La2WO6 in #148, (11-20) slab, 12.8 Å thin film by GGA-PBE => surface energy 0.60 J/m2
α′-Ag3In in #221, (111) slab, 9.8 Å thin film by PET-OMAD-S (machine-learned potential) => surface energy 0.79 J/m2
L1₂-ordered AgPt3, (111) slab, 4.5 Å thin film by PET-MAD-S 1.6 (machine-learned potential) => surface energy 1.47 J/m2
CoCuSi4 in R-3m, (11-20) surface, 3.9 Å film by MACE-MPA-0 (machine-learned potential) => surface energy 1.05 J/m2
Cu (copper), (111) slab, 22.6 Å thin film by GGA-PBEsol => surface energy 1.60 J/m2 [observed: Cu (Fm-3m): mean surface energy 1.72 J/m² (solid at melting point)]
Ti2CN in #166, (10-10) slab, 4.3 Å thin film by GGA-PBE (remark: doubtful: it includes the strain energy of another functional's geometry) => surface energy 3.34 J/m2
In2AlAs2Sb in #44, (100) slab, 6.5 Å thin film by DFT-LDA (remark: doubtful: it includes the strain energy of another functional's geometry) => surface energy 0.69 J/m2
4H-Ag in P63/mmc, (0001) surface, 7.3 Å film by EAM (force field) => surface energy 0.62 J/m2 [observed: Ag (Fm-3m): mean surface energy 1.086 J/m²]
SrSnP in #129, (100) slab, 4.3 Å thin film by r2SCAN meta-GGA (remark: doubtful: it includes the strain energy of another functional's geometry) => surface energy 0.73 J/m2
Mo3InSe3 in P63/m, (0001) surface, 11.2 Å film by GGA-PBEsol (remark: doubtful) => surface energy 1.03 J/m2
tetragonal WSi2 in I4/mmm, (110) surface, 4.5 Å film by optB88-vdW (remark: doubtful: it includes the strain energy of another functional's geometry) => surface energy 2.28 J/m2
As3P in #166, (10-11) slab, 10.8 Å thin film by SCAN (remark: doubtful: it includes the strain energy of another functional's geometry) => surface energy 0.29 J/m2
fluorite-type cobalt disilicide, (111) slab, 12.3 Å thin film by GGA-PBE (remark: doubtful: it includes the strain energy of another functional's geometry) => surface energy 1.48 J/m2
MnZn4Se5 in #160, (11-20) slab, 4.1 Å thin film by AM05 (remark: doubtful: it includes the strain energy of another functional's geometry) => surface energy 0.37 J/m2
HfSe2 (hafnium diselenide) in #14, (001) slab, 9.7 Å thin film by r2SCAN meta-GGA (remark: doubtful: it includes the strain energy of another functional's geometry) => surface energy 0.72 J/m2
Bi2Sb2Se3Te3 in #8, (010) slab, 8.4 Å thin film by PBE+D3 (remark: doubtful: it includes the strain energy of another functional's geometry) => surface energy 0.43 J/m2
CoNiAs2 in P-3m1, (10-10) surface, 9.4 Å film by GGA-PBE => surface energy 0.88 J/m2
IrGe in #62, (010) slab, 5.3 Å thin film by MACE-MPA-0 (machine-learned potential) => surface energy 1.47 J/m2
Cs2O (cesium oxide) in #166, (11-20) slab, 6.4 Å thin film by r2SCAN meta-GGA (remark: doubtful: it includes the strain energy of another functional's geometry) => surface energy 0.22 J/m2
Mg3ZnS4 in #123, (110) slab, 10.2 Å thin film by MACE-MPA-0 (machine-learned potential) => surface energy 0.34 J/m2
wurtzite CuCl in P63mc, (10-10) surface, 6.4 Å film by GGA-PBEsol => surface energy 0.08 J/m2
AlB2P3 in #156, (11-20) slab, 3.4 Å thin film by PET-OMat-S (machine-learned potential) => surface energy 0.66 J/m2
In5P4As in R3m, (11-20) surface, 6.4 Å film by GGA-PBE => surface energy 0.58 J/m2
MgCu3 in #166, (11-20) slab, 8.1 Å thin film by GGA-PBEsol => surface energy 1.06 J/m2
Ru2GeSi in #4, (100) slab, 14.4 Å thin film by PET-OMat-S (machine-learned potential) => surface energy 1.78 J/m2
WMo2 in #69, (010) slab, 8.9 Å thin film by rev-vdW-DF2 (remark: doubtful: it includes the strain energy of another functional's geometry) => surface energy 3.25 J/m2
AgCuAs2S2 in #31, (100) slab, 5.8 Å thin film by SevenNet-l3i5 (machine-learned potential) => surface energy 0.27 J/m2
SnGeO4 in #113, (100) slab, 4.6 Å thin film by GGA-PBEsol => surface energy 0.86 J/m2
WMo4 in #12, (100) slab, 12.9 Å thin film by GGA-PBE => surface energy 2.95 J/m2
Sn2PbSi in #11, (010) slab, 4.4 Å thin film by DFT-LDA (remark: doubtful: it includes the strain energy of another functional's geometry) => surface energy 0.61 J/m2
In3PSb2 in #119, (100) slab, 9.1 Å thin film by PET-OMAD-S (machine-learned potential) => surface energy 0.45 J/m2
PbCdSnTe3 in #156, (11-20) slab, 4.4 Å thin film by GGA-PBEsol => surface energy 0.20 J/m2